Computed values

r²SCAN molecular dynamics run on clean Mo(110) surface after addition of 1.2 F/nm², recoil ejection of Mo from the surface, one trajectory following a 8.21 eV push of Mo directly away from the surface along its normal, 10 Mo-Mo and 1 Mo-F bonds holding it, 1.48 Å beneath the uppermost atom, 0.84 nm² cell at 0 K finished: instantaneous restoring force experienced by Mo at time 137.67 fs = 1.00 eV/Å, instantaneous restoring force experienced by Mo at time 176.9 fs = 0.57 eV/Å, instantaneous restoring force experienced by Mo at time 225.93 fs = 0.30 eV/Å
transition-state theory on r²SCAN+rVV10 with PBEsol's prefactor run on a single Sn adatom at a B step (with a triangular microfacet) of Ru(0001) (remark: this method missed its lab check on barriers; the program warned about an electronic state; the slab's magnetism may be an artefact) finished: single-path rate of adatom descent at the step via the hopping mechanism at 25 °C = 780 s⁻¹, single-path rate of adatom descent at the step via the hopping mechanism at 100 °C = 52000 s⁻¹, single-path rate of adatom descent at the step via the hopping mechanism at 250 °C = 6.3e+06 s⁻¹, single-path rate of adatom descent at the step via the hopping mechanism at 400 °C = 8.9e+07 s⁻¹
harmonic transition-state theory on rev-vdW-DF2 run on reaction Ni(acac)2* + H* → Ni(acac)* + Hacac* on Ni/Si-terminated NiSi(010) (axes b < a < c), Hacac: acetylacetone (enol), acac: acetylacetonate (remark: this method missed its lab check on barriers; the surface itself rearranges; only an estimate, as no saddle converged) finished: log10 of the reverse rate coefficient in s⁻¹ per surface site at 300 °C, for unit coverages of the reacting species = 2.9
r²SCAN-D4/SMD//B3LYP-D4 run on Si-Ge bond oxidation by H₂O₂ + HF in water (SiGe, cluster model SiH₃-GeH₃), multi-step oxidation pathway, 3 extra explicit waters, 1 mol L⁻¹ pre-associated etchant (remark: this method missed its lab check) finished: Gibbs free energy of the reactant complex relative to the separated reactants at 25 °C = 24.9 kJ mol⁻¹, relative Gibbs energy of the intermediate adduct (25 °C, separated reactants taken as zero) = 90.7 kJ mol⁻¹, G(TS2) − G(separated reactants), Ge–O forms, Si–Ge breaks, O–O breaks, 2 H transfers, 25 °C = 88.7 kJ mol⁻¹, Gibbs free energy of the product complex relative to the separated reactants at 25 °C = -402.1 kJ mol⁻¹
r2SCAN meta-GGA run on alpha-quartz SiO₂, P-B pair (P_Si–B_Si), total magnetization (μB): 1 for q = -1, 0 for q = -2, metastable minimum for q = -2 (remark: one charge is never the lowest (negative U); the pair isn't bound at some charges; such values missed their lab check) finished: FWHM at 0 K of the luminescence from hole capture by a centre of charge -2 = 0.65 eV
r2SCAN meta-GGA run on amorphous Ga-Zn-O with Ga:Zn = 1:5, O atom (bonded to 4 Zn; 3.87 Å from the defect) at interstitial H (charge +1; as a hydroxyl; nearest metals Zn at 2.4 Å, Ga at 2.5 Å, Zn at 2.6 Å, Ga at 2.6 Å and Zn at 2.8 Å) (remark: such values missed their lab check; a learned potential made the glass) finished: ¹⁷O quadrupole coupling constant (C_Q) = 4.26 MHz, EFG asymmetry parameter η = 0.24
r²SCAN ΔSCF on r²SCAN+rVV10 geometries run on bare β-Si3N4(10-10), O atom (bonded to C) of intact adsorbed CO, coverage 0.76 per nm² (remark: its lab check passed, but had no case like this; a bond of the surface opens; less sure, as electrons probably drifted into a level that the hole pulls down) finished: O 1s core-level binding energy (CLBE, from the surface's pre-adsorption vacuum level, aligned to one measured peak) = 537.12 eV
ωB97M-V//ωB97X-D3(BJ) run on gaseous CoCp(chd)⁻, doublet, anion of: (1,3-cyclohexadiene)(cyclopentadienyl)cobalt (remark: spin-contaminated) finished: electronic energy difference E(quartet) − E(doublet) = 0.23 eV